the acid dissociation [TeOF<sub>3</sub>(OH)<sub>2</sub>]⁻ ⇌ [TeO<sub>2</sub>F<sub>3</sub>(OH)]²⁻ + H⁺ in aqueous solution was studied in ωB97M-V/SMD//B3LYP-D4 with no outer waters and a literature proton hydration energy (remark: this method missed its lab check; the method's mean absolute error on like measurements is 4.1 log units), where its pK_a at 25 °C equals 8.1 and its Δ<sub>r</sub>G° at 25 °C equals 46.4 kJ mol⁻¹.
the aqueous equilibrium [Ag(H2O)5]⁺ ⇌ [Ag(OH)(H2O)] + 3 H2O + H⁺ was studied in LC-ωPBE-D3(BJ)/SMD//B3LYP-D4 with no outer waters and a literature proton hydration energy (remark: the same calculation in ωB97M-V/SMD missed its lab check; the method's mean absolute error on like measurements is 4.1 log units; a structure keeps a stray imaginary mode), where its pK_a at 25 °C equals 9.7.
Within DLPNO-CCSD(T)/CBS//B3LYP-D4 plus ωB97M-V/SMD solvation with no outer waters and a literature proton hydration energy, the reaction [Cu(C<sub>3</sub>H<sub>4</sub>N<sub>2</sub>)(H<sub>2</sub>O)<sub>2</sub>]⁺ ⇌ [Cu(C<sub>3</sub>H<sub>4</sub>N<sub>2</sub>)(OH)] + H<sub>2</sub>O + H⁺ in aqueous solution (ligand, in any protonation state: imidazole) (remark: the same calculation in ωB97M-V/SMD missed its lab check; the method's mean absolute error on like measurements is 4.4 log units) is found to have a pK_a at 25 °C of 5.2.
the aqueous-phase deprotonation reaction [V(OH)(H<sub>2</sub>O)<sub>5</sub>]²⁺ → [V(OH)<sub>2</sub>(H<sub>2</sub>O)<sub>4</sub>]⁺ + H⁺ was studied in r²SCAN-D4/SMD//B3LYP-D4 with 12 explicit outer waters (remark: the same calculation in ωB97M-V/SMD missed its lab check; the method's mean absolute error on like measurements is 2.6 log units), where its pK_a at 25 °C equals 1.4.
the aqueous-phase deprotonation step [Ag(OH)(H2O)] → [Ag(OH)2]⁻ + H⁺ was studied in PBE0-D3(BJ)/SMD//B3LYP-D4 with 12 explicit outer waters (remark: the same calculation in ωB97M-V/SMD missed its lab check; the method's mean absolute error on like measurements is 2.2 log units), where its pK_a at 25 °C equals 9.8.
Within DLPNO-CCSD(T)/CBS//B3LYP-D4 plus ωB97M-V/SMD solvation with no outer waters and a literature proton hydration energy, the aqueous equilibrium C7H5NO4 ⇌ C7H4NO4⁻ + H⁺ (ligand, in any protonation state: dipicolinate) (remark: the same calculation in ωB97M-V/SMD missed its lab check; the method's mean absolute error on like measurements is 3.2 log units) is found to have a pK_a at 25 °C of 3.5.
the solution-phase equilibrium [In(C<sub>3</sub>H<sub>2</sub>O<sub>4</sub>)(H<sub>2</sub>O)<sub>4</sub>]⁺ ⇄ [In(C<sub>3</sub>H<sub>2</sub>O<sub>4</sub>)(OH)(H<sub>2</sub>O)<sub>3</sub>] + H⁺ (solvent: water) (ligand, in any protonation state: malonate) was studied in ωB97M-V/SMD//B3LYP-D4 with 12 explicit outer waters plus a DLPNO-CCSD(T) correction found without them (remark: the same calculation in ωB97M-V/SMD missed its lab check; the method's mean absolute error on like measurements is 1.9 log units), where its pK_a at 25 °C equals 4.1.
Within ωB97M-V/SMD//B3LYP-D4 with no outer waters and a literature proton hydration energy, the aqueous equilibrium [Ni(C2H8N2)(H2O)4]²⁺ ⇌ [Ni(C2H8N2)(OH)(H2O)3]⁺ + H⁺ (ligand, in any protonation state: ethylenediamine) (remark: this method missed its lab check; the method's mean absolute error on like measurements is 4.1 log units) is found to have a pK_a at 25 °C of 11.6 and a Δ<sub>r</sub>G° at 25 °C of 66.0 kJ mol⁻¹.
the solution-phase equilibrium [Ru(NO<sub>3</sub>)(H<sub>2</sub>O)<sub>5</sub>]⁺ ⇄ [Ru(NO<sub>3</sub>)(OH)(H<sub>2</sub>O)<sub>4</sub>] + H⁺ (solvent: water) (ligand, in any protonation state: nitrate) was studied in r²SCAN-D4/SMD//B3LYP-D4 with no outer waters and a literature proton hydration energy (remark: the same calculation in ωB97M-V/SMD missed its lab check; the method's mean absolute error on like measurements is 4.0 log units), where its pK_a at 25 °C equals 10.3.
Within ωB97M-V/C-PCM//B3LYP-D4 with no outer waters and a literature proton hydration energy, the formation of [Ce(SO<sub>4</sub>)<sub>2</sub>(OH)(H<sub>2</sub>O)<sub>3</sub>]⁻ from aqueous [Ce(SO<sub>4</sub>)<sub>2</sub>(H<sub>2</sub>O)<sub>5</sub>] with release of H<sub>2</sub>O and H⁺ (ligand, in any protonation state: sulfate) (remark: the same calculation in ωB97M-V/SMD missed its lab check) is found to have a pK_a at 25 °C of -5.7.
Within LC-ωPBE-D3(BJ)/SMD//B3LYP-D4 with no outer waters and a literature proton hydration energy, the aqueous equilibrium [NbOF4(H2O)]⁻ ⇌ [NbOF4(OH)]²⁻ + H⁺ (remark: the same calculation in ωB97M-V/SMD missed its lab check; the method's mean absolute error on like measurements is 4.1 log units) is found to have a pK_a at 25 °C of 11.7.
C<sub>7</sub>H<sub>5</sub>O<sub>3</sub>⁻ = C<sub>7</sub>H<sub>4</sub>O<sub>3</sub>²⁻ + H⁺ in water (ligand, in any protonation state: salicylate) was studied in PBE0-D3(BJ)/SMD//B3LYP-D4 with 12 explicit outer waters (remark: the method's mean absolute error on like measurements is 1.6 log units), where its pK_a at 25 °C equals 11.3.